First-principles data

compound; symmetry; case; functional; remark; largest lasting moment of a d shell in the paramagnet [μB]; largest instantaneous moment of a d shell [μB]
Pd7Ni; Fm-3m; -; PBEsol+DMFT; -; 0.902; 1.035
(110) Mn2CoZn surface; P4mm; 4.0 Å thin film; PBEsol+DMFT; -; 3.556; 3.699
(001) CaCoF4 surface; I4_1/a; 10.9 Å thin film; PBEsol+DMFT; -; 2.935; 2.946
PdGeSe4; P2/m; 2D sheet, 1-layer; PBEsol+DMFT; -; 0.026; 0.966
SrNb7O9; P4/mmm; -; PBEsol+DMFT; -; 0.109; 1.579
MnBiSe2Br; -; thin (001)-oriented layer, ~13 Å thick; PBEsol+DMFT; not the ground state; 4.798; 4.819
Pt3Al; Pm-3m; Ti substituting for Pt, 16.7% Ti; PBEsol+DMFT; -; 0.487; 1.615
ordered TiCoNiGa0.5Al0.5; P-4m2; -; PBEsol+DMFT; -; 0.433; 1.592
PbSb2O6-type manganese(II) antimonate; -; neutral native manganese interstitial (Mn_i), 27-atom host supercell; PBEsol+DMFT; -; 4.836; 4.853
full-Heusler Co2FeAl; -; substitutional lithium on the cobalt site (Li_Co), 1 out of 16; PBEsol+DMFT; -; 2.511; 2.736
nickel monoselenide; P-3m1; neutral nickel vacancy defect (Vac_Ni), 36-atom host supercell; PBEsol+DMFT; -; 0.116; 1.092
VInF3; Pm-3m; substitutional titanium on the vanadium site (Ti_V), 1 out of 6; PBEsol+DMFT; -; 2.951; 2.990